When La2Ir2Al (Cmce) is calculated with DFT (r2SCAN), the permittivity at 633 nm (ε1) is 3.5 and the permittivity at 633 nm (ε2) is 18. When orthorhombic Mg₂Ag₇Sn₂Bi (Cmmm, orthorhombic) is calculated with DFT (r2SCAN), the permittivity at 633 nm (ε1) is -12 and the permittivity at 633 nm (ε2) is 18. When cubic TiV₃ (Fm3̄m, cubic) is calculated with DFT (r2SCAN), the permittivity at 633 nm (ε1) is 2.0 and the permittivity at 633 nm (ε2) is 19. We ran DFT (r2SCAN) on orthorhombic Pd₃BiSe (Imma, orthorhombic) and found that its permittivity at 633 nm (ε1) is -6.8 and its permittivity at 633 nm (ε2) is 17.